r2SCAN+U run on KGaV2O7 (P21) finished: r2SCAN+U phonon thermal conductivity in the a direction at room temperature from Boltzmann transport theory = 1.35 W/mK, b-axis κL at room temperature from the phonon BTE with r2SCAN+U = 1.39 W/mK, c-axis lattice thermal conductivity at room temperature from the Boltzmann transport equation with r2SCAN+U = 0.46 W/mK, phonon thermal conductivity κph in the direction where it is highest, from the Boltzmann equation with r2SCAN+U at room temperature = 1.39 W/mK, Λ50 (r2SCAN+U phonon BTE, 300 K) = 9.9 nm, r2SCAN+U BTE mean phonon thermal conductivity at room temperature neglecting phonon-isotope scattering = 1.06 W/mK
r2SCAN+rVV10 run on orthorhombic Cs7O2I3 (#65) finished: calculated band gap = 1.2 eV
r2SCAN, at 300 K with vibrations run on orthorhombic BaBO3 (#62) finished: vibrationally corrected r²SCAN volume at room temperature = 16.06 Å³/atom
r2SCAN+DMFT at 600 K with a fixed double counting run on monoclinic TmCr6GaGe5 (#6), double counting: fixed, bands: r2scan, kelvin: 600 (remark: with mostly assumed scattering) finished: electronic thermal conductivity κe in the paramagnetic state at 600 K from DMFT = 13.1 W/mK
r2SCAN run on monoclinic Be2Ge3O8 (#14) finished: net magnetic moment μ = 0.0 μB per atom
r2SCAN+rVV10 run on Mg4Te3Br2 (I-4m2) finished: crystallographic density Dx = 3.65 g cm⁻³, formation energy with respect to competing phases = 57 meV/atom, cohesive energy per atom = 3.17 eV per atom
r2SCAN+rVV10 run on orthorhombic Zn2BeSe3 (#44) finished: average volume per atom = 20 Å³/atom
r2SCAN run on trigonal CaSc2Se3 (#164) finished: net magnetic moment μ = 0.0 μB per atom
HSE06 run on trigonal Sr2TiTa2WO12 (#143) finished: calculated band gap = 5.2 eV
r2SCAN run on TiMnFeBe (F-43m) finished: maximum atomic magnetic moment μ_max = 2.91 Bohr magnetons, μ_0M_s = 0.75 T, abs(P(EF)) = 75 %, energy of the lowest non-ferromagnetic order relative to the ferromagnetic state = 114 meV per magnetic atom
r2SCAN run on rhombohedral V2CH (#166), (0001) face, another cut finished: surface energy γ = 2.0 J/m^2
r2SCAN+rVV10 run on LiZr2Rh2CuSn2 (R3m) finished: crystallographic density Dx = 8.72 g cm⁻³, formation energy with respect to competing phases = 32 meV/atom, cohesive energy per atom = 5.25 eV per atom